Calculated properties

When the reaction [C2H2N3]* + HfCl4 → Cl* + [C2H2N3]HfCl3 at a full inhibitor layer of 1,2,4-triazole (bound by triazole + OH* → C2H2N3* + H2O; 3.4 per nm²), less one molecule per cell, on OH-terminated amorphous SiO₂ (4.1 OH nm⁻²) (surface cell area 1.45 nm²) is calculated with rev-vdW-DF2//r²SCAN+rVV10 (remark: not checked against measurements; one patch of a glass that a learned potential made; the slab has a lower form), the transition-state level, with the zero of energy at the separated reactants is 0.05 eV, the ETS − EIS, with the adsorbed state as initial state (IS) is 1.51 eV, the reaction energy with the products still adsorbed, referenced to the separated reactants is -1.11 eV and the reaction energy from the separated reactants to the separated products is 0.22 eV.